First-principles data

Task: estimate the DFT (r2SCAN) result for Ti replacing Mo at the (112)[1-10] STGB in C11b MoSi2 (solute concentration at the boundary of 1 atom/0.82 nm²) (remark: not checked against measurements).
Answer: E_seg at the most stable segregation site, relative to a substitutional site in bulk MoSi2 (negative if bound) -0.97 eV